Computed values

Calculations on InAl2N2As [P3m1] with SevenNet-l3i5 (machine-learned potential) yield an E_form of -0.3 eV atom⁻¹. Calculations on CGe₅Si₆ [#8] with DFT-PBEsol (remark: doubtful: it includes the strain energy of another functional's geometry) yield an E_form of 0.2 eV atom⁻¹. Calculations on NiPt₄Y [#65] with DFT (LDA) yield an E_form of -0.7 eV atom⁻¹. With r2SCAN+rVV10, we obtain for HfSnS2Se2 [P2/m] (remark: doubtful: it includes the strain energy of another functional's geometry) an E_form of -1.1 eV atom⁻¹.